First-principles data

Task: estimate the r2SCAN+rVV10 result for La5Sn2Te2 in Cmce.
Answer: net moment 0.00 μB/atom

Task: estimate the r2SCAN+rVV10 result for CsAgTcCl6 in P-31c, No. 163.
Answer: net moment 0.00 μB/atom

Q: What does r2SCAN+U give for Cu4PtO5 in P2/m?
A: The net moment is 0.00 μB/atom.

Q: What does r2SCAN+U give for Ba2CoTaO6 in I4/mmm?
A: The net moment is 0.00 μB/atom.

Task: estimate the r²SCAN result for Cu2VTe3 in C2/m, No. 12.
Answer: net moment 0.25 μB/atom

Q: What does r2SCAN+U give for NaV2O4 in Pmmn, No. 59?
A: The net moment is 0.43 μB/atom.

Task: estimate the r2SCAN+rVV10 result for (NH4)2Cu(PO3F)2·2H2O in C2/m.
Answer: net moment 0.00 μB/atom

Q: What does r²SCAN give for NbCo4Ir in F-43m, No. 216?
A: The net moment is 1.25 μB/atom.